Simulation summary

r²SCAN gives MgB12H9 in Cm a formation energy of -0.25 eV/atom.
r2SCAN+U predicts that V2SiO6 in P42/mnm, No. 136 has a formation energy of -2.62 eV/atom.